{"compound": "cubic CrS₂", "space_group": "Fd3̄m", "system": "under biaxial strain of +3% in the (001) plane", "method": "PET-OMat-S (machine-learned potential)", "strain-induced change in total energy [meV atom⁻¹]": 4.080, "avg. in-plane stress (+ = tension) [GPa]": 0.933}
{"compound": "trigonal NiCoIn", "space_group": "P3m1", "method": "GGA-PBEsol", "density of electronic states g(E) within roughly 0.2 eV on either side of the Fermi level [states/eV per atom]": 1.179, "spin polarization around the Fermi energy [%]": -58.36, "largest local magnetic moment (spin contribution) [Bohr magnetons]": 1.630}
{"compound": "cubic Nb₆HgSn", "space_group": "Pm3̄", "method": "MACE-MPA-0 (machine-learned potential)", "remark": "without LO-TO splitting", "top zone-centre optical mode [cm⁻¹]": 131}
{"compound": "2H-GaSb", "system": "+3.6% biaxial strain in (0001), no Poisson relaxation", "method": "GGA-PBEsol", "strain-induced change in total energy [meV atom⁻¹]": 25.25, "avg. in-plane stress (+ = tension) [GPa]": 3.793}
{"compound": "TiW", "space_group": "Cmmm", "system": "-0.8% biaxial strain in the (010) plane", "method": "GGA-PBE", "cell length a [Å]": 3.148, "lattice parameter b [Å]": 4.576, "cell length c [Å]": 4.451, "crystallographic density Dx [g/cm^3]": 12.00, "average nearest-neighbor distance [Å]": 2.726, "distance from tungsten to the closest atom in its first coordination shell [Å]": 2.726}
{"compound": "trigonal NbSi₅C₆", "space_group": "P3m1", "system": "under biaxial strain of +0.8% in the (0001) plane", "method": "GGA-PBE", "density of electronic states g(E) within roughly 0.4 eV on either side of the Fermi level [states/eV per atom]": 0.193}
{"compound": "tetragonal Hg₅S₂SeTe₂", "space_group": "I4mm", "method": "optB88-vdW", "volume [Å³/atom]": 26.0}
{"compound": "BiSbTe₃", "system": "two-dimensional (2D) nanosheet, under an in-plane biaxial strain of +3%", "method": "DFT-LDA", "average nearest-neighbor distance [Å]": 3.051, "vertical height h between the lowest and highest atoms [Å]": 7.168, "distance from bismuth to the closest atom in its first coordination shell [Å]": 3.046, "largest Bi–ligand distance in the first coordination shell [Å]": 3.223}
{"compound": "trigonal AuCuCoSn", "space_group": "P3m1", "method": "PET-OMat-S (machine-learned potential)", "shear modulus (VRH average) [GPa]": 20.23, "isotropic Young's modulus in the Voigt–Reuss–Hill (VRH) scheme [GPa]": 56.79, "elastic constant C11 [GPa]": 118.2, "elastic constant C12 [GPa]": 95.47, "elastic constant C13 [GPa]": 76.30, "elastic constant C33 [GPa]": 152.4}
{"compound": "rhombohedral MgScAlO₄", "space_group": "R3m", "system": "+1.5% biaxial strain in (0001), no Poisson relaxation", "method": "MACE-MPA-0 (machine-learned potential)", "strain-induced change in total energy [meV atom⁻¹]": 5.854, "avg. in-plane stress (+ = tension) [GPa]": 5.408}
{"compound": "rock-salt LiCl", "space_group": "Fm-3m", "system": "at 6 GPa", "method": "r²SCAN", "cell length a [Å]": 4.883, "crystallographic density Dx [g/cm^3]": 2.418, "average nearest-neighbor distance [Å]": 2.442, "distance from lithium to the closest atom in its first coordination shell [Å]": 2.442, "largest Li–ligand distance in the first coordination shell [Å]": 2.442, "dilatation ΔV/V [%]": -11.78, "measured": "LiCl (rock salt, Fm-3m) at ambient pressure: density = 2.068 g/cm³ (295 K, X-ray density); LiCl (rock-salt (B1), Fm-3m) at ambient pressure: a = 5.13 Å (298 K)"}
{"compound": "CuAl2-type In₂Cu", "method": "GGA-PBEsol", "density of electronic states g(E) within roughly 0.2 eV on either side of the Fermi level [states/eV per atom]": 0.365, "direction-averaged ωp [eV]": 8.976, "ωp (basal plane) [eV]": 8.921, "c-axis Drude plasma frequency [eV]": 9.084, "bulk resistivity × MFP, directional mean [10⁻¹⁶ Ω m²]": 8.202, "ρλ figure of merit for basal-plane transport [10⁻¹⁶ Ω m²]": 8.361}